First-principles data

BaSc2Pt9 in R-3m by r²SCAN → Im ε_inter at ħω = 3 eV 15, Im ε_inter at ħω = 5 eV 5.5